First-principles data

Formula; Case; Theory; Remark; Result
N on O's site in a stack of monoclinic HfO2(010) between TiN(001) electrodes with 7.5 more O per nm²; 1.5 Å from the electrode's outer plane at interface 1, at a site bonded to 1 Hf + 1 Ti, 9.4×10¹³ per cm²; hybrid DFT (HSE06); "one site in one model; includes a wider rearrangement of the stack; not checked against measurements"; formation energy with E_F at the electrode Fermi level, relative to N2 and O2 molecules 3.40 eV
vacant O site in a stack of non-crystalline Al2O3 between Mo(110) contacts; in the a-Al2O3 dielectric, 7.4 Å from the terminating plane of the electrode at interface 1, first shell of 3 Al, density per area 8.9×10¹³ cm⁻²; hybrid DFT (HSE06); "one site in one model; includes a wider rearrangement of the stack; a lone defect's would differ; not checked against measurements"; "formation energy with the electron reservoir at the electrode Fermi level and O2 molecules as the atomic reservoir 5.77 eV; reaction energy for O scavenging from this site by the electrode, interstitial incorporation in its interior (negative = exothermic) 5.36 eV; ΔE_seg of O from this site to the nearer interface (negative = favourable) 1.61 eV"
O interstitial in an W(110)/amorphous Al2O3/W(110) stack; d = 2.2 Å from the electrode's outermost plane, interface 1, 8.8×10¹³ cm^-2; hybrid DFT (HSE06); "one site in one model; includes a wider rearrangement of the stack; not checked against measurements"; formation energy with the electron reservoir at the electrode Fermi level and O2 molecules as the atomic reservoir -4.66 eV
interstitial N in a stack of amorphous SiO2 between W(110) electrodes with 1.8 more O per nm²; 1.3 Å from the electrode's outer plane at interface 1, 8.8×10¹³ per cm²; DFT (PBEsol); "one site in one model; not checked against measurements"; formation energy with the electron reservoir at the electrode Fermi level and N2 molecules as the atomic reservoir -1.77 eV
interstitial N in a stack of monoclinic HfO2(010) between W(110) electrodes with 5.6 more O per nm²; d = 1.7 Å from the electrode's outermost plane, interface 1, 9.4×10¹³ cm^-2; LAK; "one site in one model; the defect moves or rebonds away from this site; not checked against measurements"; formation energy with the electron reservoir at the electrode Fermi level and N2 molecules as the atomic reservoir -1.12 eV
interstitial O in a stack of monoclinic ZrO2(010) between TiN(001) electrodes with 5.5 more O per nm²; 2.5 Å from the electrode's outer plane at interface 1, 9.2×10¹³ per cm²; LAK; "one site in one model; not checked against measurements"; formation energy with the electron reservoir at the electrode Fermi level and O2 molecules as the atomic reservoir -1.86 eV
interstitial O in a stack of orthorhombic Hf0.5Zr0.5O2 between TiN(111) electrodes; 2.6 Å inside the electrode from interface 1, 6.3×10¹³ per cm²; DFT (r2SCAN); "one site in one model; only metastable here; not checked against measurements"; formation energy with the electron reservoir at the electrode Fermi level and O2 molecules as the atomic reservoir 1.15 eV
interstitial H in a stack of amorphous Al2O3 between TiN(001) electrodes; 3.6 Å inside the electrode from interface 2, 8.6×10¹³ per cm²; DFT (r2SCAN); "one site in one model; not checked against measurements"; formation energy with the electron reservoir at the electrode Fermi level and H2 molecules as the atomic reservoir 2.42 eV